First-principles data

compound; space group; case; functional; remark; result; expt.
beta-cristobalite silicon(IV) oxide; I-42d, No. 122; Al dopant on a Si site (Al_Si), (001)-oriented, in-plane biaxial strain of +1%, 1 of 8 sites doped; PBEsol+D3; -; "total magnetization of the cell 1 Bohr magnetons; largest local spin magnetic moment μ_spin 0.170 Bohr magnetons"; -
Ti2O3; R-3c; (0001) surface, 11.5 Å film; PET-OMat-S (machine-learned potential); -; surface energy 1.23 J/m²; -
Sn3Ge5S4Se4; Pm; sheet, 2 layers; DFT (LDA); -; harmonic mean of the directional hole effective masses 0.456 m_0; -
tetragonal Ba2NbTiO6; P4/mmm, No. 123; P dopant on an O site (P_O) (next to 2 Ti), 1 out of 24; DFT-PBEsol; -; mean density of states in a window of roughly ±0.4 eV centred on E_F 0.188 states/eV per atom; -
bct Sn; I4/mmm; (100) surface, 9.9 Å film; LDA (VWN); doubtful: it includes the strain energy of another functional's geometry; surface energy 0.58 J/m²; Sn (phase not stated): mean surface energy = 0.68 J/m² (at melting point)
Al3GaP3As; Amm2; -; DFT-PBE; -; ΔE_mix vs. Amm2 Ga4P3As and Amm2 Al4P3As -2.927 meV atom⁻¹; -
Al3InP3As; Amm2; -; DFT-PBEsol; -; average volume per atom 22.2 Å^3/atom; -
Hf2TiSiO8; I-4m2; -; DFT-PBE; -; average volume per atom 11.7 Å^3/atom; -